Y4SiSb2 in I-42d, No. 122; r2SCAN+rVV10; mean atomic volume 26.5 Å³/atom
Cs2AgMoCl6 in R-3m, No. 166; r2SCAN+U+rVV10; mean atomic volume 28.2 Å³/atom
AgPdSe2 in R3m; r²SCAN; mean atomic volume 21.6 Å³/atom
Y3IrC4 in C2/m, No. 12; r²SCAN; mean atomic volume 15.4 Å³/atom
ZrIrZn2 in Pmmn, No. 59; r²SCAN; mean atomic volume 15.7 Å³/atom
Ca3Al2(SeO3)6 in R-3c, No. 167; r²SCAN; mean atomic volume 13.6 Å³/atom
LiMnV(PO4)3 in P-1; r2SCAN+U; mean atomic volume 12.2 Å³/atom
RbNbOBr2Cl2 in C2, No. 5; r2SCAN+rVV10; mean atomic volume 26.3 Å³/atom
BaSrSb in F-43m, No. 216; r2SCAN+rVV10; mean atomic volume 42.8 Å³/atom
NaNpH2Cl8 in P-1, No. 2; r2SCAN+rVV10; mean atomic volume 25.0 Å³/atom
Ca2AuSi in P21/m, No. 11; r²SCAN; mean atomic volume 25.0 Å³/atom
Rb4LaNd3Se8 in R-3m; r2SCAN+rVV10; mean atomic volume 32.6 Å³/atom
RbPbLaBr6 in P-31c, No. 163; r2SCAN+rVV10; mean atomic volume 40.3 Å³/atom
Y4Ga2O9 in P21/c, No. 14; r²SCAN; mean atomic volume 14.0 Å³/atom
TlIBr in I4/mmm; r2SCAN+rVV10; mean atomic volume 38.2 Å³/atom
Rb4UNp3S8 in R-3m, No. 166; r2SCAN+rVV10; mean atomic volume 28.5 Å³/atom